With HSE06 hybrid DFT, we obtain for a gallium vacancy near the interface of Si₃N₄ with the two polar faces of Al₀.₂₅Ga₀.₇₅N (interface 1, metal-polar (0001) surface of Al₀.₂₅Ga₀.₇₅N adjoining Si₃N₄: site 5.8 Å within Al₀.₂₅Ga₀.₇₅N, bonded to 4 N) (remark: one site in one model; a metastable level; the defect moves or rebonds away from this site; a broken-symmetry spin state; this method missed its lab check) a +2/+1 CTL relative to the Al₀.₂₅Ga₀.₇₅N VBM of 1.48 eV, a (+2/+1) charge transition level below the CBM of Al₀.₂₅Ga₀.₇₅N of 2.24 eV, an E(+2/+1) − E_V, with E_V of amorphous Si₃N₄ of 0.65 eV and a trap depth below the conduction band of amorphous Si₃N₄, +2/+1 transition of 3.79 eV.
Calculations on the reaction SiCl3* + H* → SiCl2* + HCl(g) (elimination from an adsorbed fragment; the group's Cl leaves with the other site's H, and its Si atom bonds to that site) at the two atoms of one dimer (Ge-SiCl3 and Ge-H) on otherwise H-passivated Ge(001)-2×1 surface (lateral cell area of 2.56 nm²) with ωB97M-V//r2SCAN+rVV10 with a CCSD(T) cluster correction (remark: not checked against measurements) yield a reaction energy ΔE_r to the isolated products of 2.21 eV, a reaction energy with products still adsorbed of 1.95 eV and an energy cost of desorbing the gaseous product from the surface of 0.26 eV.
With DD-r2SCAN, we obtain for silicon-site gallium neighboring carbon-site sulfur in 4H-CSi (global-minimum configuration found for each charge state) (remark: not checked against measurements) a relaxation volume of the defect with charge 0 of 14.0 Å³, a formation energy sensitivity to equibiaxial tensile strain in the (001) plane for the defect with charge 0, ∂E_form/∂ε of -405 meV/%, a minimum ∂E_form/∂ε over orientations, uniaxial tension along [100] with lateral relaxation, charge state 0 of -166 meV/% and a strain derivative of the defect formation energy for uniaxial stress along [100] (tensile strain positive), charge state 0, maximum over defect orientations of -152 meV/%.
Calculations on oxygen-site nitrogen neighboring oxygen-site nitrogen in GaInO₄Zn [P2/m, #10] (Ga and Zn ordered in rows, charge -1, spin 1/2, on the O site with 2 Ga and 2 Zn at a mean 2.03 Å and the O site with 2 Ga and 2 Zn at a mean 2.03 Å, about C1 symmetry, nucleus: O with 2 Ga at 1.87 to 2.19 Å and 2 Zn at 1.97 Å, 2.77 Å from the atom with the most spin) with DD-PBE0 on HSE06 geometries (remark: the sign means little, as η is near 1) yield a ¹⁷O quadrupole coupling constant of -2.80 MHz.
Calculations on the aqueous conversion of [Ru(NH3)5(H2O)2]⁴⁺ (capped trigonal prismatic, singlet) to [Ru(NH3)5(H2O)]⁴⁺ (octahedral, triplet) (reaction balanced with liquid water) with PBE0-D3(BJ)/SMD//B3LYP-D4 with no outer waters (remark: not checked against measurements) yield a standard-state Gibbs free energy change (25 °C) of -9.4 kJ/mol.
With HSE06 on r2SCAN geometries, we obtain for a Ga atom (bonded to 5 O; 3.97 Å from the defect) at an O vacancy holding two H (charge 0; as two H on metals; the missing O was bonded to 1 Ga and 2 Zn; nearest metals Ga at 1.8 Å, Zn at 2.0 Å, Zn at 2.1 Å, Zn at 2.8 Å and Zn at 3.7 Å) in amorphous ternary oxide containing gallium and zinc in a mole ratio of 1 to 1 (remark: such values missed their lab check; a learned potential made the glass) a nuclear quadrupole coupling constant C_Q of ⁷¹Ga of -28.0 MHz.
With binary-encounter-Bethe (BEB) theory on G0W0 levels//ωB97X-D3(BJ), we obtain for gaseous thiophene (remark: not checked against measurements) a 10 eV total electron ionisation (EI) cross-section of 0.280 Å², a 12 eV total electron ionisation (EI) cross-section of 0.999 Å², a 15 eV total electron ionisation (EI) cross-section of 2.52 Å², a 20 eV total electron ionisation (EI) cross-section of 5.37 Å², a 30 eV total electron ionisation (EI) cross-section of 9.48 Å² and a 50 eV total electron ionisation (EI) cross-section of 12.6 Å².
Calculations on rutile TiO2 with 1 Sc for Ti and 1 interstitial Li in 16 formula units (lowest arrangement found, stress-free, space group P1, the ideal rutile cell's axes a ≤ b) with PBEsol on r2SCAN+rVV10 geometries (remark: this method missed its lab check; the rutile cell can't hold a distortion that may lower it) yield an optical dielectric constant ε_opt (E ∥ a) of 6.83, an optical dielectric constant along the b axis of 6.88 and an ε^∞_cc of 8.17.
With r2SCAN molecular dynamics, we obtain for a knocked-on aluminum atom in Al₂O₃ (structure: corundum, PKA coordination: 6 O, cell: 190 atoms, temperature: 0 K, recoil angle to [0001̄]: ~3°, angle from head-on to a bonded neighbor: 61°, impact parameter: 0.2 Å (Al atom 3.8 Å ahead), recoil energy: 15.7 eV, one trajectory) a kinetic energy of the primary knock-on atom at 3.19 fs of 14.80 eV, a kinetic energy of the primary knock-on atom at 5.31 fs of 13.65 eV, a kinetic energy of the primary knock-on atom at 7.48 fs of 12.53 eV, a kinetic energy of the primary knock-on atom at 10.9 fs of 11.33 eV, a kinetic energy of the primary knock-on atom at 15.78 fs of 10.04 eV and a kinetic energy of the primary knock-on atom at 23.73 fs of 4.73 eV.
With RPA@PBEsol//r2SCAN+rVV10, we obtain for the reaction HF(g) → HF(surface, split or whole) on AlN(0001) with F at three quarters of a monolayer relative to top Al, after HF adsorption of 4.0 per nm² (A = 1.00 nm² per surface cell) (remark: not checked against measurements; a rebuilt layer, which a real surface needn't reach; the polar slab has an unscreened field) a coverage-averaged reaction energy, 0 → this coverage of -2.18 eV.
Calculations on a polar Pca2_1 Hf₀.₅Zr₀.₅O₂(001) slab between the Ta faces of two TaN(111) electrodes shorted together (8-cation-plane film, ordered alloy, TaN (rock salt) strained in-plane to the film, abrupt interfaces, single domain, P referenced to cubic fluorite, top interface short of 1/2 O per outermost cation, P pointing away from the top interface) with PBEsol on r2SCAN+rVV10 geometries (remark: the same calculation in HSE06 missed its lab check; an electrode reconstructed) yield an electron injection barrier at the electrode from which the polarization points away of 1.06 eV, an electron SBH at the interface on the head side of the polarization vector of 1.57 eV, a hole Schottky barrier height with polarization pointing away from the interface of 2.99 eV and a p-type Schottky barrier with polarisation pointing towards the interface of 2.48 eV.
Calculations on monolayer ZrSSe on monolayer HfSe₂, Se-Zr-S from the bottom, in AbC BcA stacking (sites labeled bottom to top, uppercase for anions and lowercase for cations, strained to the same lattice parameter) with rev-vdW-DF2 (remark: not checked against measurements) yield a ΔV (top vacuum − bottom vacuum) of 18.4 mV, a rigid-layer shear (C) mode frequency of 9.9 cm-1 and a LB mode frequency (rigid-layer approximation) of 30.4 cm-1.
Calculations on indium-doped diamond (Fd-3m, 1.56% of C sites substituted, 2.8×10²¹ cm⁻³) (periodically repeated neutral dopants, lattice constants fixed at the undoped r2SCAN values, no SOC) with HSE06 on r2SCAN geometries (remark: not checked against measurements) yield a calculated band gap of the pristine host of 5.295 eV.
Calculations on the reaction SiH3N(CH3)2* → N(CH3)2* + SiH3* on Si-terminated tetragonal MoSi2(112) precovered with 6.5 Br per nm² (1.24 nm² cell) with harmonic transition-state theory on optB88-vdW//rev-vdW-DF2 (remark: the same calculation in rev-vdW-DF2 missed its lab check on clean surfaces' barriers; the layer has a lower arrangement that the search missed; the barrier may be too high, as the path starts above the reactants' lowest state; the surface itself rearranges; may be too fast, as any rise to the separated fragments isn't counted) yield a log10 of the reactive sticking probability at 300 °C, assuming no blocking by the layer of -17.7.
Calculations on an O atom (bonded to 4 Zn at 1.94 to 2.07 Å) in amorphous ternary oxide containing indium and zinc in a mole ratio of 1 to 2 (sample 5, generated by quenching, no defect introduced) with HSE06 on r2SCAN geometries (remark: such values missed their lab check; a learned potential made the glass) yield a nuclear quadrupole coupling constant C_Q of ¹⁷O of -3.29 MHz.
With r2SCAN meta-GGA, we obtain for O on Si's site in diamond cubic Si [Fd-3m] (net spin 1 μB at charge +1 and 0 μB at charge 0) (remark: it has rearranged away from the named sites; one charge would lose its carrier to a band) a configuration-coordinate difference ΔQ between the q = +1 and q = 0 equilibrium geometries of 4.49 amu^½ Å and a max. atomic displacement, +1/0 of 0.48 Å.
With r2SCAN+rVV10, we obtain for the ligand transfer F* + CCl4 → Cl* + CFCl3, which hands Cl to a top Hf atom (originally bonded to 5 F and 1 O) on amorphous HfO2 with 6.7 F per nm² (1.19 nm² cell) (remark: one patch of a glass that a learned potential made; the surface is metastable, as it has a lower form) a ZPE correction to E_ads before reaction of 0.02 eV and a zero-point energy correction to the reaction energy, from separated reactants to separated products of 0.02 eV.
Calculations on one triplet O2 molecule in amorphous MgAl2O4 (at one cell's bottleneck, in a ring of 5 Al and 5 O atoms, centred 1.21 Å from the nearest atom of the undisturbed glass, closest contact O to Al 2.15 Å) with PBE0-D3(BJ) on r2SCAN+rVV10 geometries (remark: not checked against measurements; a learned potential made the glass; bonds of the glass change; the search can miss sites where the gas takes an electron or reacts; for the intact gas, which may also react with the glass; the gas is partly an ion, which semilocal DFT favours; a lower path may be missing) yield an energy barrier for permeation from the gas phase to the highest saddle point on the most favourable path through the glass of 3.36 eV and a bottleneck energy of the easiest diffusion path through the glass, relative to the most stable site of 2.79 eV.
With rev-vdW-DF2 on r2SCAN+rVV10 geometries, we obtain for one Kr atom in H₁₂Si₁₀₈ model of a-Si:H with 10% H (most favorable site in one cell, center to nearest glass atom 2.57 Å before insertion, shortest contact after insertion 2.68 Å for Kr–H) (remark: not checked against measurements; a learned potential made the glass) an energy of solution from the gas phase (negative if energetically favourable) of -0.25 eV.
With RPBE on rescaled r2SCAN geometries, we obtain for the bound F–vacancy pair, with the vacancy on the C site, in CNb [Fm3̄m, #225] (F adjacent to 6 Nb and 12 C, including the cost of creating the C vacancy, relative to gas-phase F₂ and pure carbon) (remark: not checked against measurements; the defect's cell may have distorted, which slightly raises its energy) an energy of solution ΔE_sol (ZPE not included) of -1.98 eV and a solution energy with zero-point vibrational energy (ZPVE) evaluated at the r2SCAN level of -1.97 eV.
Calculations on an F atom (bonded to C of the surface) of reacted ClF3 (split into CH3Cl (with CH3 from the slab, with no bond to the surface), CH3F (with CH3 from the slab, with no bond to the surface) and 2 × F (on Si)) on silylated SiO₂ (α-cristobalite, (101) face) with 2.4 –OSi(CH₃)₃ and 2.4 residual OH per nm² (adsorption density 0.61 nm⁻²) with HSE06 ΔSCF on r2SCAN+rVV10 geometries (remark: not checked against measurements; one of several forms of this termination; other products may be lower) yield a F 1s core-level shift vs. the mean of the 3 F atoms bonded to Cl in gas-phase ClF₃ of -1.56 eV.
With r2SCAN meta-GGA, we obtain for Bi on Si's site in Si2N2O [Cmc21] (net spin 0 μB at charge -1 and 1 μB at charge -2) (remark: it has rearranged away from the named sites; one charge is never the lowest (negative U); this method missed its lab check) a (-/2-) level relative to the valence band maximum of 5.35 eV and a (-/2-) level's depth below the conduction band minimum of 0.28 eV.
With r2SCAN meta-GGA, we obtain for the W_Ru + O_i defect complex in Ru [P6₃/mmc, #194] (cell with 96 lattice sites, defect–defect distance 2.81 Å, 3 bridging host atoms, O 4-fold coordinated to Ru) a d_min(O-Ru) of 1.88 Å.
Calculations on CdSe [F4̄3m, #216] ([110] tensile deformation with full transverse and shear relaxation) with RPBE (remark: the same calculation in r2SCAN missed its lab check) yield an ideal tensile strength σ_ideal at the first Cauchy stress maximum of 5.58 GPa.
Calculations on Al on La's site next to F on O's site in hexagonal La2O3 [P-3m1] (charge 0, spin 1/2, on the O site with 6 La at a mean 2.73 Å, about C1 symmetry, nucleus: La with 7 O at 2.41 to 2.97 Å, 3.76 Å from the atom with the most spin) with r2SCAN on HSE06 geometries (remark: the cell is far too small for this state; the isotropic part lacks core polarization) yield a ¹³⁹La Fermi contact hyperfine coupling of 27.4 MHz and an axial component T of the ¹³⁹La A-tensor (A∥ = a_iso + 2T) of 8.79 MHz.
Calculations on the recoil ejection of S from the surface of S/Mo(110) at a coverage of 10.7 atoms/nm² (PKA: outermost S with 3 S–Mo bonds to the surface, E_PKA = 5.605 eV, direction: outward normal, cell: 0.84 nm², temperature: 0 K, one trajectory) with r2SCAN molecular dynamics yield a kinetic energy of S along the surface normal at t = 9.38 fs of 4.34 eV, a kinetic energy of S along the surface normal at t = 21.23 fs of 2.43 eV, a kinetic energy of S along the surface normal at t = 37.96 fs of 1.12 eV, a kinetic energy of S along the surface normal at t = 57.39 fs of 0.63 eV and a kinetic energy of S along the surface normal at t = 87.11 fs of 0.39 eV.
Calculations on Al(CH₃)₂Cl(a) → Al(CH₃)₂(a) + Cl(a) on Al-terminated Al₃Ti(110) predosed to a coverage of 15.0 F atoms/nm² (lateral cell area: 1.4 nm²) with harmonic transition-state theory on optB88-vdW//rev-vdW-DF2 (remark: the same calculation in rev-vdW-DF2 missed its lab check on clean surfaces' barriers; the surface itself rearranges; the layer rearranges into a higher form than its reference, and a lower one may exist; the layer has a lower arrangement that the search missed; may include a further rebuilding of the surface; only an estimate, as no saddle converged; may be too fast, as any rise to the separated fragments isn't counted) yield a log10(k_f/s⁻¹) at 200 °C of 12.5, a log10(k_f/s⁻¹) at 300 °C of 12.5 and a log10(k_f/s⁻¹) at 400 °C of 12.5.
Calculations on gallium-site sodium in ZB AsGa (charge -1, spin 1/2, about C3v symmetry, nucleus: Ga with 4 As at 2.44 to 2.46 Å, 2.44 Å from the atom with the most spin, mean of 3 alike) with HSE06 hybrid DFT yield a N↑ − N↓ in the atom's Voronoi cell of -0.001 electrons, a spin-up minus spin-down s occupation in the atom's PAW sphere of -0.004 electrons, a spin-up minus spin-down p occupation in the atom's PAW sphere of -0.011 electrons and a d-orbital spin population in the atom's PAW sphere of 0.010 electrons.
Calculations on N substituting for C at the Lomer dislocation in C [Fd3̄m, #227] (Burgers vector 1/2⟨110⟩, line along ⟨110⟩, glide plane (001), core structure: 5/7 ring, one defect per 10.1 Å of line) with r2SCAN meta-GGA (remark: not checked against measurements; the crystal between the cell's cores is strongly sheared) yield a Fermi level above the bulk VBM at which the defect at the core changes between charge states +1 and 0 of 1.12 eV, a Fermi level above the bulk VBM at which the defect at the core changes between charge states 0 and -1 of 2.91 eV, a charge transition level ε(+1/0) in the bulk, relative to the VBM of 2.80 eV and a charge transition level ε(0/-1) in the bulk, relative to the VBM of 4.01 eV.
With r2SCAN meta-GGA, we obtain for an In atom (bonded to 6 O; 3.51 Å from the defect) at interstitial H (charge -1; as a hydroxyl; nearest metals In at 2.4 Å, In at 2.5 Å, In at 2.5 Å, In at 2.9 Å and Ga at 3.2 Å) in amorphous ternary oxide containing indium and gallium in a mole ratio of 2 to 1 (remark: not checked against measurements; a learned potential made the glass; it may ionize in a larger cell; metals trap two of the electrons, and in HSE06 such forms are almost never as stable as charge +1; includes a lasting rearrangement of the glass; without the cell's charged background, about 0.2 eV higher per unit of positive charge; with the core hole its sign may differ) an initial-state In 1s core-level binding energy shift relative to the In average in the defect-free film of 0.06 eV and a ΔE_B(In 1s, initial state) with respect to the same site in the defect-free cell of 0.21 eV.
Calculations on the gas-phase ligand exchange SiBr2(CH3)2 + Al(CH3)3 → SiBr(CH3)3 + Al(CH3)2Br with ωB97X-D3(BJ) yield a reaction entropy ΔS_r (298 K, 1 bar) of -1.5 J/(mol K) and a ΣZPE(products) − ΣZPE(reactants) of 4.7 kJ/mol.
With r2SCAN-D4//ωB97X-D3(BJ), we obtain for the gas-phase ligand exchange NbBr5 + SiH(CH3)3 → NbHBr4 + SiBr(CH3)3 (remark: not checked against measurements) a ΔH of reaction at 298 K of -6.1 kJ/mol.